Calculated properties

A (112̄0)-oriented surface of InGaNAs [P3m1] (3.8 Å slab) was studied in WC (remark: doubtful: it includes the strain energy of another functional's geometry), where its γ_surf equals 0.60 J/m2.
Within PET-OMat-S (machine-learned potential), a (100)-oriented surface of LaPd₂SbP [P4/nmm] (6.7 Å slab) is found to have a γ_surf of 0.80 J/m2.
Within LDA, a (010)-oriented surface of NbMoAl₆ [C2/m] (9.7 Å slab) (remark: doubtful: it includes the strain energy of another functional's geometry) is found to have a γ_surf of 2.07 J/m2.
Within PBEsol, a (110)-oriented surface of Li₂ZnSi [F4̄3m] (8.5 Å slab) is found to have a γ_surf of 0.81 J/m2.
A (112̄0)-oriented surface of NiAuAgIn₂ [P3m1] (4.4 Å slab) was studied in HSE06 (remark: doubtful: it includes the strain energy of another functional's geometry), where its γ_surf equals 0.80 J/m2.
The (110) surface of Rh5Zn4Si [P4/mmm] (6.2 Å film) was studied in HSE06 (remark: doubtful: it includes the strain energy of another functional's geometry), where its γ_surf equals 1.84 J/m2.
Within HISS, a (112̄0)-oriented surface of Y₃ScC₂Se₂ [P3m1] (5.5 Å slab) (remark: doubtful: it includes the strain energy of another functional's geometry) is found to have a γ_surf of 1.58 J/m2.
Within r2SCAN, the (010) surface of Sc2Ru3Al [Cmmm] (6.6 Å film) is found to have a γ_surf of 2.08 J/m2.
A (112̄0)-oriented surface of Au₃Ag₂In [P6̄m2] (4.4 Å slab) was studied in SevenNet-l3i5 (machine-learned potential), where its γ_surf equals 0.69 J/m2.
A (010)-oriented surface of Ti₆MoCo₅ [Cmmm] (12.5 Å slab) was studied in SG4 (remark: doubtful: it includes the strain energy of another functional's geometry), where its γ_surf equals 2.25 J/m2.
A (101)-oriented surface of scheelite lanthanum orthoniobate (9.7 Å slab) was studied in r2SCAN+rVV10+SOC (remark: doubtful: it includes the strain energy of another functional's geometry), where its γ_surf equals 1.22 J/m2.
Within HISS, the (010) surface of K2ZrF6 [C2/c] (11.4 Å film) (remark: doubtful: it includes the strain energy of another functional's geometry) is found to have a γ_surf of 0.30 J/m2.